| Crystal | Space group | Case | observed | Functional | Result |
|---|---|---|---|---|---|
| WZ indium phosphide | - | - | InP (cubic, F-43m): Knoop hardness = 430 kgf/mm²; InP (zincblende, F-43m): Poisson's ratio = 0.369 (single crystal, 300 K, stress and transverse strain within {111} plane, from measured elastic constants, ultrasonic wave velocities), longitudinal speed of sound = 5.13 km/s (300 K), transverse speed of sound = 3.103 km/s (300 K, one of two shear modes) | GGA-PBEsol | elastic constant C33 130.1 GPa; elastic constant C44 26.54 GPa; Poisson's ratio (Hill average) 0.293; Vickers hardness (empirical estimate) 4.827 GPa; longitudinal speed of sound in a polycrystal 4.785 km/s; transverse speed of sound in a polycrystal 2.589 km/s |
| Pt2Ga3 | P-3m1 | +0.75% isotropic strain within the (0001) plane | - | GGA-PBE | density of states within about 0.2 eV of the Fermi level 0.225 states/eV per atom |